crystal	space group	functional	result
BaSr2Ag	Pnma	r2SCAN	Ba 5p electron count per atom (filled states) 6.0; occupied Ba 5p band center relative to the Fermi level -14.55 eV; Ag 4d electron count per atom (filled states) 9.9; occupied Ag 4d band center relative to the Fermi level -4.91 eV
monoclinic Ce2MgRb3Se6	C2/m	r2SCAN+rVV10	Rb 4p electron count per atom (filled states) 6.0; occupied Rb 4p band center relative to the Fermi level -11.14 eV; Ce 5d electron count per atom (filled states) 2.0; Ce 4f electron count per atom (filled states) 1.1; occupied Ce 4f band center relative to the Fermi level -0.70 eV; Se 4p electron count per atom (filled states) 4.9
rhombohedral strontium hexafluorosilicate (SrSiF6)	R-3m	r2SCAN	Si 3p electron count per atom (filled states) 0.6; centre of gravity of the occupied Si 3p states with respect to the top of the valence band -4.49 eV; F 2p electron count per atom (filled states) 5.7; centre of gravity of the occupied F 2p states with respect to the top of the valence band -2.32 eV
tetragonal Cu2MnPt5	I4/mmm	r2SCAN	Mn 3d electron count per atom (filled states) 5.5; occupied Mn 3d band center relative to the Fermi level -2.86 eV; Pt 5d electron count per atom (filled states) 9.0; occupied Pt 5d band center relative to the Fermi level -3.34 eV; Cu 3d electron count per atom (filled states) 9.7; occupied Cu 3d band center relative to the Fermi level -2.43 eV
SrSnGe2S6	C2/c	r2SCAN+rVV10	S 3p electron count per atom (filled states) 4.7; centre of gravity of the occupied S 3p states with respect to the top of the valence band -2.42 eV
triclinic Ag6AlGa2	P-1	r2SCAN	Ag 4d electron count per atom (filled states) 9.8; occupied Ag 4d band center relative to the Fermi level -5.25 eV; Ga 4s electron count per atom (filled states) 1.3; occupied Ga 4s band center relative to the Fermi level -6.41 eV; Ga 4p electron count per atom (filled states) 2.5; occupied Ga 4p band center relative to the Fermi level -3.86 eV
CsCaPS4	P21/m	r2SCAN+rVV10	Cs 5p electron count per atom (filled states) 6.0; centre of gravity of the occupied Cs 5p states with respect to the top of the valence band -7.49 eV; P 3p electron count per atom (filled states) 2.8; S 3p electron count per atom (filled states) 4.8; centre of gravity of the occupied S 3p states with respect to the top of the valence band -1.91 eV
ZnHf(SO4)3	R3c	r2SCAN	O 2p electron count per atom (filled states) 4.9; centre of gravity of the occupied O 2p states with respect to the top of the valence band -3.07 eV
monoclinic B2GeMgO6	C2/c	r2SCAN	O 2p electron count per atom (filled states) 5.0; centre of gravity of the occupied O 2p states with respect to the top of the valence band -3.53 eV
tetragonal CrGeO6Sb	P4_2nm	r2SCAN+U	Cr 3d electron count per atom (filled states) 4.0; centre of gravity of the occupied Cr 3d states with respect to the top of the valence band -2.15 eV; Ge 4s electron count per atom (filled states) 0.6; centre of gravity of the occupied Ge 4s states with respect to the top of the valence band -8.66 eV; Ge 4p electron count per atom (filled states) 0.9; centre of gravity of the occupied Ge 4p states with respect to the top of the valence band -5.61 eV
ScMgPt2	Cmmm	r2SCAN	Sc 3d electron count per atom (filled states) 1.9; occupied Sc 3d band center relative to the Fermi level -3.33 eV; Pt 5d electron count per atom (filled states) 9.2; occupied Pt 5d band center relative to the Fermi level -3.78 eV
tetragonal BrCs2I5Tc	I4mm	r2SCAN+rVV10	Cs 5p electron count per atom (filled states) 6.0; centre of gravity of the occupied Cs 5p states with respect to the top of the valence band -7.47 eV; Tc 4d electron count per atom (filled states) 5.6; centre of gravity of the occupied Tc 4d states with respect to the top of the valence band -2.95 eV; I 5p electron count per atom (filled states) 5.4; centre of gravity of the occupied I 5p states with respect to the top of the valence band -1.66 eV
tetragonal Ba2Ca2SSb2	I4/mmm	r2SCAN+rVV10	S 3p electron count per atom (filled states) 5.4; centre of gravity of the occupied S 3p states with respect to the top of the valence band -3.62 eV
cubic Ru2ScSn	Fm-3m	r2SCAN	Sc 3d electron count per atom (filled states) 1.8; occupied Sc 3d band center relative to the Fermi level -1.93 eV; Ru 4d electron count per atom (filled states) 7.6; occupied Ru 4d band center relative to the Fermi level -1.64 eV; Sn 5s electron count per atom (filled states) 1.2; occupied Sn 5s band center relative to the Fermi level -8.04 eV
Tl3Ba2NpS6	C2/m	r2SCAN+rVV10	Tl 6s electron count per atom (filled states) 1.9; centre of gravity of the occupied Tl 6s states with respect to the top of the valence band -4.23 eV; Tl 6p electron count per atom (filled states) 1.0; Ba 5p electron count per atom (filled states) 6.0; centre of gravity of the occupied Ba 5p states with respect to the top of the valence band -12.44 eV; Np 6d electron count per atom (filled states) 2.6
AgIn2Ga	P4/mmm	r2SCAN	Ga 4s electron count per atom (filled states) 1.4; occupied Ga 4s band center relative to the Fermi level -4.81 eV; Ga 4p electron count per atom (filled states) 1.7; occupied Ga 4p band center relative to the Fermi level -3.92 eV
rhombohedral BaO8P2Zn2	R-3	r2SCAN	O 2p electron count per atom (filled states) 5.2; centre of gravity of the occupied O 2p states with respect to the top of the valence band -2.85 eV
orthorhombic O10PbS3	Pbcn	r2SCAN	Pb 6s electron count per atom (filled states) 1.9; centre of gravity of the occupied Pb 6s states with respect to the top of the valence band -4.52 eV; Pb 6p electron count per atom (filled states) 0.7; centre of gravity of the occupied Pb 6p states with respect to the top of the valence band -4.92 eV; S 3p electron count per atom (filled states) 1.4; centre of gravity of the occupied S 3p states with respect to the top of the valence band -6.45 eV
orthorhombic BiCa2O5Zn	Cmc2_1	r2SCAN	O 2p electron count per atom (filled states) 5.2; centre of gravity of the occupied O 2p states with respect to the top of the valence band -2.86 eV
tetragonal Au3Ba2Ga4In	P-4m2	r2SCAN	Ba 5p electron count per atom (filled states) 5.9; occupied Ba 5p band center relative to the Fermi level -13.45 eV; Au 5d electron count per atom (filled states) 9.6; occupied Au 5d band center relative to the Fermi level -4.84 eV; In 5s electron count per atom (filled states) 1.1; occupied In 5s band center relative to the Fermi level -5.74 eV
monoclinic FeO8P2W	P2_1/m	r2SCAN+U	Fe 3d electron count per atom (filled states) 6.2; centre of gravity of the occupied Fe 3d states with respect to the top of the valence band -3.41 eV; W 5d electron count per atom (filled states) 3.5; centre of gravity of the occupied W 5d states with respect to the top of the valence band -4.40 eV; P 3p electron count per atom (filled states) 1.0; centre of gravity of the occupied P 3p states with respect to the top of the valence band -7.24 eV
tetragonal CoScSi3	I4mm	r2SCAN	Sc 3d electron count per atom (filled states) 1.9; occupied Sc 3d band center relative to the Fermi level -2.87 eV; Co 3d electron count per atom (filled states) 8.1; occupied Co 3d band center relative to the Fermi level -2.67 eV; Si 3p electron count per atom (filled states) 2.9; occupied Si 3p band center relative to the Fermi level -4.69 eV
monoclinic Al3GaMg	P2_1/m	r2SCAN	Ga 4s electron count per atom (filled states) 1.2; occupied Ga 4s band center relative to the Fermi level -6.34 eV; Ga 4p electron count per atom (filled states) 2.5; occupied Ga 4p band center relative to the Fermi level -3.45 eV; Al 3p electron count per atom (filled states) 2.2; occupied Al 3p band center relative to the Fermi level -4.03 eV
tetragonal La2MnPt4Sn3	P-4m2	r2SCAN	Pt 5d electron count per atom (filled states) 9.1; occupied Pt 5d band center relative to the Fermi level -3.49 eV; Sn 5s electron count per atom (filled states) 1.4; occupied Sn 5s band center relative to the Fermi level -8.02 eV; Sn 5p electron count per atom (filled states) 2.8; occupied Sn 5p band center relative to the Fermi level -3.33 eV